DFT results

[DFT-PBEsol] CoAlGe in P4/nmm: magnetic moment per atom = 0.13 μB/atom